First-principles data

Ga4Pt2ZrHf (Amm2) | SCAN (remark: doubtful: it includes the strain energy of another functional's geometry) | ΔH_mix relative to ZrPtGa2 (Cmcm) and HfPtGa2 (Cmcm) -0.096 meV atom⁻¹